First-principles data

Rh3WTi2 (P4/mmm) was studied in r2SCAN, where its E_f equals -0.54 eV/atom.
Within r2SCAN, GaLiSeS (I2_12_12_1) is found to have an εs of 7.7.
In7P5As2 (R3m) was studied in PBEsol (remark: without LO-TO splitting), where its highest optical phonon frequency at Γ equals 325 1/cm.
ScGe2SbSe5 (Cm) was studied in optB88-vdW (remark: without LO-TO splitting), where its highest optical phonon frequency at Γ equals 226 1/cm.